Formula, Space group, Theory, Remark, Lowest optical phonon frequency at Γ (imaginary shown as negative) [cm⁻¹]
BaSrIrZn6, P3m1, PET-OMat-S (machine-learned potential), doubtful: it relaxed to a cell whose proportions differ from the given one's by over 8%, 35.38